First-principles data

With PBEsol at r²SCAN's lattice, we obtain for N on C's site next to interstitial H in C (Fd-3m) (charge 0, C3v symmetry) a bond length r(H–C) in the defect centre of 1.053 Å and a bond length r(N–H) in the defect centre of 1.290 Å.
Calculations on H at an interstitial site next to a Be-for-Si substitution in 4H-silicon carbide (P6₃mc) (4H polytype, charge -1, nearly C3v symmetry) with PBEsol at r²SCAN's lattice yield a bond length r(H–C) in the defect centre of 1.099 Å and a bond length r(Be–H) in the defect centre of 1.565 Å.